DFT results

| Compound | Space group | Case | Theory | Remark | Result |
|---|---|---|---|---|---|
| trigonal Ga$_3$AlN$_3$As | #156 | +1.2% shear strain between [1-100] and [11-20] | mTASK | - | N(E) within ~0.2 eV of E$_F$ 0.070 states/eV per atom |
| HfSeH2 | R-3m | - | rVV10 | without LO-TO splitting | highest phonon wavenumber at q = 0 (without LO–TO splitting) 1292 cm⁻¹ |